| formula | symmetry | system | theory | result |
|---|---|---|---|---|
| tetragonal Au2ZnAt4 | I-42m | (101) surface plane, 11.4 Å thick film | HSE06 | ionization energy 5.7 eV |
| monoclinic SrYAuSe3 | P21/m | - | PET-OMAD-S (machine-learned potential) | Hill-averaged shear modulus G_H 23.49 GPa; Hill-averaged Young's modulus 60.24 GPa; isotropic Poisson ratio (VRH) 0.282; longitudinal wave velocity of the polycrystalline aggregate 3.392 km s⁻¹; polycrystalline shear wave velocity 1.869 km s⁻¹; Debye temperature Θ_D from the average sound velocity 211.8 K |
| tetragonal Fe4Pt3Pd | P4/mmm | - | r2SCAN | mean density of states in a window of roughly ±0.4 eV centred on E_F 0.587 states/eV per atom; spin polarisation near the Fermi level -52.03 %; largest on-site spin moment 3.176 μB |
| tetragonal V2Ir3Al | P4/mmm | Ga(Al), substitution level 1/4 | HSE06 | mean density of states in a window of roughly ±0.4 eV centred on E_F 0.568 states/eV per atom |